First-principles data

Task: estimate the r2SCAN result for BaSr2UO6 (Pc).
Answer: mean Bader charge on barium atoms 1.57 e, mean Bader charge on strontium atoms 1.62 e, mean Bader charge on uranium atoms 2.93 e and mean Bader charge on oxygen atoms -1.29 e